Crystal	Space group	System	Theory	Result
C40 Si2Ta	P6422	-	v2-sregTM	density of states within about 0.2 eV of the Fermi level 0.348 states/eV per atom
U-Ga compound UGa	Cmmm	started as Cmmm	HSE06	calculated band gap 0.00 eV
titanium vanadium carbide (Ti2V2C3)	R3m	-	PET-OMAD-S (machine-learned potential)	energy of formation -0.68 eV per atom
Hf3OSi	Cmcm	-	LDA	density of states within about 0.2 eV of the Fermi level 0.302 states/eV per atom
lithium sulfide (LiS)	P63/mmc	+1.5% biaxial strain in the (0001) plane	MS-PBEl	mean electron mass 0.58 electron masses
Mo-Co-Pt-Ni compound Mo3CoPt2Ni2	Pmmm	on the lattice of Fe3CoPt2Ni2	PBEsol	mean distance to the nearest neighbour 2.534 Å; mean distance from the Mo site to its 12 nearest neighbours 2.581 Å
YPt2Si	P63/mmc	-	PBEsol	volume 17.7 Å³ per atom
zinc vanadium oxide (Zn3V2O8)	R-3m	+2% biaxial strain in the (0001) plane	PBEsol	volume 11.2 Å³ per atom
In3GaAl2N6	Pm	Pm order with 38% unlike pairs	PET-MAD-S 1.6 (machine-learned potential)	volume 12.9 Å³ per atom
Al6Si5	R-3c	+2% uniaxial strain along [0001]	r2SCAN	hole mass (harmonic mean over directions) 0.351 m_e; energy relative to the unstrained cell 3.740 meV/atom; uniaxial stress, positive in tension 3.094 GPa
AsHNaSc	P63mc	on the lattice of NaAlAsH	LDA (VWN)	calculated band gap 1.56 eV
VRu	Imma	-	vdW-DF-cx	density of states within about 0.2 eV of the Fermi level 0.918 states/eV per atom; mean Fermi velocity 3.551 10⁵ m/s